perovskite SrTiO₃:Ca (7 Ca_Sr per 8 f.u.), one special quasirandom structure, stress-free by PBEsol (remark: not checked against measurements) → total energy minus the combined energy of 0.125 SrTiO₃ and 0.875 CaTiO₃, each in the perovskite structure 30.0 meV per formula unit